DFT results

[r2SCAN] SrLaNiO4 (I4mm, #107): magnetization M = 0.14 μB/atom
[HSE06] TiAgZn6 (P4/mmm, #123), gold on the zinc site (next to 2 Ag, 2 Ti and 8 Zn), 1 in 24: N(E) within ~0.4 eV of EF = 0.293 states/eV per atom
[r²SCAN+D3(BJ)] MgHgTe2 (I-42d), (110) surface, 11.4 Å film: electron affinity = 3.81 eV
[r2SCAN] Zr3Pt2PdZn3 (P-62m, #189), (10-10) surface, 12.4 Å film: work function Φ = 4.07 eV
[PBEsol] double perovskite La2ZnIrO6, (010) surface, 8.6 Å film (remark: doubtful: two programs disagree under PBEsol): N(E) within ~0.2 eV of EF = 0.411 states/eV per atom, spin polarisation near the Fermi level = -69.19 %
[PBEsol] VMnFeAl (F-43m, #216), tin on the aluminum site, 1 in 8: substitution energy = 1.16 eV
[HSE06] HgZn4S5 (I-4, #82), neutral hydrogen interstitial, 30-atom cell, from the pure elements (remark: doubtful: it includes the strain energy of another functional's geometry): defect formation enthalpy ΔHf = 2.08 eV
[PBEsol] Hf2Pd3Ag (P4mm, #99), (110) surface, 7.3 Å film: computed band-gap energy = 0.00 eV
[HSEsol] Cs2PdSb2 (C2/c, #15), gold on the palladium site, 1 in 6: computed largest eigenvalue gap in the neighborhood of the Fermi level = 0.755 eV, M_tot per cell = 1 μB, maximum local spin moment = 0.092 μB
[r2SCAN] In4BiP3 (Imma): formation energy from the elements = -0.17 eV/atom
[r²SCAN+D3(BJ)-ATM] Mg2LaPt2 (P4/mmm, #123), neutral platinum on the lanthanum site, 30-atom cell, from the pure elements: defect formation enthalpy ΔHf = 2.70 eV
[PBEsol] In4GaAs2Sb3 (I-4m2, #119): formation energy from the elements = -0.10 eV/atom
[r²SCAN+SOC] Y5RuIr4 (P4/mmm, #123) (remark: doubtful: it includes the strain energy of another functional's geometry): formation energy from the elements = -0.75 eV/atom
[PBEsol] AgCu2Al5 (Cm), neutral Cu vacancy (next to 7 Al and 5 Cu), 24-atom cell, from the pure elements: defect formation enthalpy ΔHf = 1.00 eV
[r²SCAN+rVV10] Cs2Ni3S4 (Fmmm, #69), (110) surface, 7.6 Å film: maximum local spin moment = 0.681 μB
[PET-OMat-S (machine-learned potential)] Li2MnBr5 (Cm), Ti substituting for Mn, 1 in 4: substitution energy = -2.29 eV